Al6SrY in Pmm2, No. 25; r2SCAN meta-GGA; permittivity at 633 nm (ε1) -7.3; permittivity at 633 nm (ε2) 30
Ag4ZnIn7 in P-3m1; r2SCAN meta-GGA; permittivity at 633 nm (ε1) -28; permittivity at 633 nm (ε2) 22
PdSeTl in C2/m, No. 12; r²SCAN+rVV10; permittivity at 633 nm (ε1) 8.1; permittivity at 633 nm (ε2) 20
AsLa4S2Sb in P2/m, No. 10; r²SCAN+rVV10; permittivity at 633 nm (ε1) 6.7; permittivity at 633 nm (ε2) 4.1
Ba2Ga5Pd3 in Ibam, No. 72; r2SCAN meta-GGA; permittivity at 633 nm (ε1) -8.2; permittivity at 633 nm (ε2) 13
Ag4AuF in P4/mmm; r2SCAN meta-GGA; permittivity at 633 nm (ε1) -7.8; permittivity at 633 nm (ε2) 14
Pt7Y in Fm-3m, No. 225; r2SCAN meta-GGA; permittivity at 633 nm (ε1) -11; permittivity at 633 nm (ε2) 13
Al2Ga4Sr3 in P-6m2, No. 187; r2SCAN meta-GGA; permittivity at 633 nm (ε1) -2.4; permittivity at 633 nm (ε2) 13